DFT results

At the r²SCAN on HSE06 geometries level, a Nb_Hf-H_i pair in m-HfO2 (charge -1, spin 1/2, about C1 symmetry, nucleus: Hf with 7 O at 2.07 to 2.26 Å, 3.5 Å from the atom with the most spin) (remark: hardly checked against measurements for such a metal; the isotropic part lacks core polarization) shows an isotropic ¹⁷⁷Hf hyperfine coupling a of 7.36 MHz and an axial ¹⁷⁷Hf hyperfine coupling b (A∥ = a + 2b) of -0.20 MHz.